[RPBE//rev-vdW-DF2] the reaction HI* → H* + I* on Mo(110) precovered with 2.3 acac per nm², 1.75 nm² cell, acac: acetylacetonate (remark: the layer has a lower arrangement that the search missed; the clean surface was searched harder than the layer; the saddle is mainly another motion than the bond's breaking; the clean surface's cell may differ in width; the clean surface's value is doubtful): coverage-induced shift of the transition-state energy from its clean-surface value, both relative to the gas phase = 1.16 eV
[RPBE//rev-vdW-DF2] the reaction Ru(CH2CHCH2)2(cod)* + O* → Ru(CH2CHCH2)(cod)* + CH2CHCH2O* on Ru(0001) precovered with 7.5 O per nm², 1.59 nm² cell, cod: 1,5-cyclooctadiene (remark: the barrier may be too high, as the path starts above the reactants' lowest state; only an estimate, as no saddle converged; the clean surface's cell may differ in width; the clean surface's value is doubtful): coverage-induced shift of the transition-state energy from its clean-surface value, both relative to the gas phase = 0.95 eV